Within r²SCAN+rVV10 with HSE06 band edges, rhombohedral RbSmSe2(10-14)/cubic Si(110) (remark: 4f levels left out) is found to have a barrier height for holes going from RbSmSe2 to Si of -1.62 eV and a barrier height for electrons going from Si to RbSmSe2 of -0.220 eV. a film of tetragonal PdHg(111) on defect chalcopyrite ZnAl2Te4(100) was studied in r²SCAN+rVV10 (remark: this method failed a lab check: work of separation), where its work of interfacial separation equals 1.32 J/m2.